{"compound": "FeCoPt4Ni2", "space_group": "I4/mmm", "system": "(100) surface, 7.6 Å film", "method": "DFT (r2SCAN)", "net magnetic moment μ [μ_B/atom]": 1.1}